First-principles data

Within r²SCAN, a (111) slab of molybdenum carbide Mo3C2 (#58) is found to have a γ_surf of 2.5 J/m2. Within r²SCAN, a (111) slab of tantalum rhenium boride Ta3Re2B2 (#65) is found to have a γ_surf of 3.4 J/m2. Within r²SCAN, a (010) slab of LiGaGe2N4 (#31) is found to have a γ_surf of 1.4 J/m2. Within r²SCAN, a (112) slab of chromium iron nickel boride CrFeNi2B4 (#25) is found to have a γ_surf of 2.5 J/m2. A (101) slab of magnesium mercury zinc telluride Mg2HgZnTe4 (#82) was studied in r2SCAN+rVV10, where its γ_surf equals 0.6 J/m2. Within r²SCAN, a (01-12) slab of cesium molybdenum nitride Cs3Mo2N5 (#167) (remark: may be polar) is found to have a γ_surf of 0.7 J/m2. A (310) slab of lithium telluride LiTe3 (#229) was studied in r2SCAN+rVV10, where its γ_surf equals 0.3 J/m2. A (121) slab of CdZnGe2As4 (#82) was studied in r2SCAN+rVV10, where its γ_surf equals 0.8 J/m2. Within r²SCAN, a (10-11) slab of aluminum hafnium nitride AlHf6N4 (#194) is found to have a γ_surf of 2.3 J/m2. Within r²SCAN, a (103) slab of lanthanum zinc oxide La2ZnO2 (#139) is found to have a γ_surf of 0.7 J/m2. Within r2SCAN+U, a (001) slab of FeSn2SbO8 (#3) is found to have a γ_surf of 2.7 J/m2. The (11-20) surface of Y4Ni3ZrO14 (R-3m) (no spin) was studied in r2SCAN+U, where its γ_surf equals 1.6 J/m2.